Calculated properties

## polar o-phase (Pca21) Hf0.5Zr0.5O2 (111) film with 3 layers of metal ions and vacuum on both sides, P along c, Hf and Zr ordered on alternate planes, F⁻ adsorption on the positive side and F-for-O substitution on the negative side, 1 of each per 45 Å²
r²SCAN+rVV10 results
remark: not checked against measurements
projection of the mid-slab polar displacement onto its bulk direction, normalized by the bulk magnitude: 103 %
absolute in-plane polar displacement of the cations with respect to the anions at mid-film: 0.237 angstrom
surface-normal component of the polar displacement at mid-thickness (cations vs. anions, toward the positive face): 0.184 angstrom

## a free-standing (101) film of 8 cation layers cut from polar orthorhombic (Pca21) ZrO2, polar axis c, with 2 × (OH⁻ added on the positive face and H⁺ added on the negative face) per 37 Å² cell
r²SCAN+rVV10 results
remark: not checked against measurements; it may have no barrier to the lower form; only metastable
projection of the mid-slab polar displacement onto its bulk direction, normalized by the bulk magnitude: 197 %
absolute in-plane polar displacement of the cations with respect to the anions at mid-film: 0.388 angstrom
surface-normal component of the polar displacement at mid-thickness (cations vs. anions, toward the positive face): 0.417 angstrom

## polar o-phase (Pca21) HfO2 (010) film with 6 layers of metal ions and vacuum on both sides, polar axis along [001], (2×1) surface cell, no adsorbates
r²SCAN+rVV10 results
remark: not checked against measurements
projection of the mid-slab polar displacement onto its bulk direction, normalized by the bulk magnitude: 88 %
absolute in-plane polar displacement of the cations with respect to the anions at mid-film: 0.253 angstrom
size of the out-of-plane polar shift between the cation and anion sublattices in the middle of the film: 0.000 angstrom

## freestanding (10-10)-oriented film of wurtzite AlN (P63mc, 6 cation layers thick), clean slab with optimized in-plane lattice vectors, areas as cleaved
r²SCAN+rVV10 results
remark: not checked against measurements
projection of the mid-slab polar displacement onto its bulk direction, normalized by the bulk magnitude: 100 %
absolute in-plane polar displacement of the cations with respect to the anions at mid-film: 0.590 angstrom
size of the out-of-plane polar shift between the cation and anion sublattices in the middle of the film: 0.000 angstrom

## freestanding (0001)-oriented film of wurtzite GaN (P63mc, 2 cation layers thick), OH⁻/H⁺ adsorbed on the positive/negative polar surface, 3 of each per 2×2 supercell of area 35 Å²
r²SCAN+rVV10 results
remark: not checked against measurements
projection of the mid-slab polar displacement onto its bulk direction, normalized by the bulk magnitude: 100 %
absolute in-plane polar displacement of the cations with respect to the anions at mid-film: 0.008 angstrom
surface-normal component of the polar displacement at mid-thickness (cations vs. anions, toward the positive face): 0.637 angstrom

## freestanding (11-20)-oriented film of wurtzite ZnO (P63mc, 10 cation layers thick), each surface carrying 2 added H2O per 29 Å²
r²SCAN+rVV10 results
remark: not checked against measurements
projection of the mid-slab polar displacement onto its bulk direction, normalized by the bulk magnitude: 100 %
absolute in-plane polar displacement of the cations with respect to the anions at mid-film: 0.626 angstrom
size of the out-of-plane polar shift between the cation and anion sublattices in the middle of the film: 0.001 angstrom